Calculated properties

## Al<sub>4</sub>GaSbAs<sub>4</sub> (Imm2), at 6 GPa
PET-OMAD-S (machine-learned potential) results
remark: without LO-TO splitting
top zone-centre optical mode: 396 cm-1

## NiV<sub>2</sub> (Fmmm), +2% biaxial strain in the (010) plane
GGA-PBEsol results
remark: without LO-TO splitting
top zone-centre optical mode: 270 cm-1